First-principles data

DFT-PBEsol gives KSnS3 (#2) (biaxially strained by -4.5% in the (001) plane) a strain energy Es of 9.989 meV/atom and a half-trace of the in-plane stress tensor (compression negative) of -1.309 GPa. GFN1-xTB (tight binding) gives fluorite-type cobalt disilicide (#225) (biaxially strained by -1% in the (001) plane) a strain energy Es of 1.390 meV/atom and a half-trace of the in-plane stress tensor (compression negative) of -1.595 GPa. Stillinger-Weber (force field) predicts that CdHgZn2S4 (#160) (uniaxially strained by -4.5% along [11-20], zero transverse strain) has a strain energy Es of 17.95 meV/atom and a stress along the uniaxial loading direction (positive for tension) of -5.393 GPa. SevenNet-0 (machine-learned potential) predicts that Heusler TiCo2Al (#225) (+3.6% (001) biaxial strain, out-of-plane dimension fixed) has a strain energy Es of 31.48 meV/atom and a half-trace of the in-plane stress tensor (compression negative) of 10.46 GPa. DFT-PBEsol gives B3P2Sb (#156) (biaxially strained by -1% in the (0001) plane) a strain energy Es of 3.155 meV/atom and a half-trace of the in-plane stress tensor (compression negative) of -3.747 GPa. DFT-PBEsol gives Ag2SiSe3 (#14) (-2.4% uniaxial deformation along [010]) a strain energy Es of 1.786 meV/atom and a stress along the uniaxial loading direction (positive for tension) of -1.042 GPa. GAM predicts that SnGeSi4 (#119) (+1.2% shear, axes [110] and [001]) has a strain energy Es of 0.686 meV/atom and a τ of 0.796 GPa. GFN1-xTB (tight binding) predicts that Be3MgSeTe3 (#160) (-0.8% uniaxial deformation along [0001]) has a strain energy Es of 0.698 meV/atom and a stress along the uniaxial loading direction (positive for tension) of -1.307 GPa.